Computed values

| Formula | Symmetry | System | observed | Functional | Result |
|---|---|---|---|---|---|
| orthorhombic dicobalt phosphide | - | - | - | r2SCAN | maximum local moment m_max 1.23 μ_B; μ_0M_s 0.00 T; modulus of the electron spin polarization P(EF) 0.00 %; energy gain of the FM state over the most stable alternative spin configuration -29 meV per magnetic atom |
| Cu12Si5O16 | I23 | - | - | r²SCAN with independent particles and HSE06's gap, at 589 nm | birefringence at 589 nm (if below the direct band gap) 0.000; refractive index at 589 nm (for photon energies below the direct gap) 1.77 |
| Ca3Zn3Sb4 | I-43d | - | - | r2SCAN | ρ_calc 5.42 g/cc; E_compound − E_competing phases 64 meV atom⁻¹; E_coh per atom 2.78 eV atom⁻¹ |
| GaAlN2 | P3m1 | - | - | r2SCAN | ΔHf -1.13 eV atom⁻¹ |
| Cs2ZnTiO4 | I-4 | - | - | r2SCAN | calculated smallest direct band-gap energy Eg,dir 4.90 eV |
| Sc3GeB | P4/mbm | - | - | r2SCAN | net magnetization 0.00 Bohr magnetons per atom |
| Cs4HgCdSn2 | Pmma | - | - | r²SCAN+rVV10 | calculated bandgap energy 0.42 eV |
| ZrTe3 | P21/m | - | density 6970 kg/m³ | r²SCAN+rVV10 | ρ_calc 6.67 g/cc; E_compound − E_competing phases -16 meV atom⁻¹; E_coh per atom 4.20 eV atom⁻¹; Fermi-level density of states 0.297 per eV per atom |
| YTaPt2Sn2 | I-42d | compare: mixture | - | RPBE against the same mixture relaxed again | RPBE formation energy with respect to the mixture of competing phases -43 meV atom⁻¹ |
| Cu2BeSiSe4 | I-4 | - | - | PBEsol | hardening of the highest Raman-active phonon for 1% linear compression 24.9 1/cm |
| Ba2SnWO6 | R-3 | - | - | r2SCAN | ΔHf -2.50 eV atom⁻¹ |
| NaAgF4 | I4/mcm | wavelength: 193 | - | HSE06 with independent particles | linear absorption coefficient at a wavelength of 193 nm from HSE06 hybrid-functional bands 97.13 per μm; ion-clamped IPA dielectric constant computed on HSE06 bands 2.82; Abbe number νd calculated with HSE06 bands 17.5 |